Calculated properties

| Crystal | Symmetry | System | Functional | Remark | Result |
|---|---|---|---|---|---|
| CaSnSe2 | R-3m | - | r2SCAN+rVV10 | - | bulk modulus 54 GPa |
| (0001) rhombohedral bismuth triselenide surface | R-3m | - | r2SCAN+rVV10 | - | semilocal electron affinity 5.15 eV; semilocal ionisation energy 5.64 eV |
| TiV3C2As2 | P3m1 | - | PBEsol | - | net magnetic moment 0.00 μB/atom |
| YCuTe2 | P3m1 | - | r2SCAN+rVV10 | - | density 6.09 g/cm³; energy above competing phases 30 meV/atom; cohesive energy 4.40 eV/atom |
| Hf2Rh3In2 | Pn-3m | neutral Hf monovacancy | r²SCAN | - | change of the net moment by a vacancy 0.00 μB |
| B1 scandium monoarsenide | - | - | PBEsol | - | net magnetic moment 0.00 μB/atom |
| Ta2BS | P63/mmc | - | r2SCAN+rVV10 | - | elongation of the equilibrium shape 1; flatness of the equilibrium shape 1.47; share of the equilibrium shape on its main form of face 38 %; mean surface energy of the equilibrium shape 2.172 J/m²; formation energy of a 5 nm particle -0.720 eV per atom; sphericity of the equilibrium shape 0.91 |
| BaCu2Te2 | Pnma | - | r2SCAN+rVV10 | - | formation energy -0.86 eV/atom |
| InSiAs | Imm2 | Br at an interstitial site | the study of a defect (r2SCAN+rVV10, against HSE06's band edges) | - | defect's formation energy in mid-gap, under the growth that favours it 2.66 eV; interstitial's formation energy in mid-gap, from its element 1.49 eV |
| Na3SrMnN3 | R-3 | neutral N monovacancy | r²SCAN | - | change of the net moment by a vacancy 1 μB |
| La3Mg3Ni2 | C2/m | - | r²SCAN | - | volume 25.2 Å³/atom |
| TiNiRh2 | P4/mmm | - | r²SCAN | the magnetic order is undecided | net magnetic moment 0.00 μB/atom |